Computed values

ScIn2AlN4 (P2/m) by DFT-PBE -> directional harmonic mean hole mass ⟨1/mh*⟩⁻¹ 0.463 m₀